First-principles data

## wurtzite gallium mononitride (P6₃mc), Be-Be pair (Beᵢ–Be_Ga), charge +1
DFT-r2SCAN results
remark: such values missed their lab check
initial-state N 1s core-level shift (CLS) in binding energy vs. pristine bulk, mean over 2 atoms 1.5 Å from the defect centre: 0.74 eV
ΔEB(N 1s) w.r.t. perfect bulk (initial-state approx., 1 atom, 2.0 Å from defect center): 0.09 eV
ΔEB(N 1s) w.r.t. perfect bulk (initial-state approx., 1 atom, 2.4 Å from defect center): -0.07 eV
ΔEB(N 1s) w.r.t. perfect bulk (initial-state approx., 1 atom, 2.7 Å from defect center): 0.89 eV
ΔEB(N 1s) w.r.t. perfect bulk (initial-state approx., 1 atom, 3.9 Å from defect center): 0.32 eV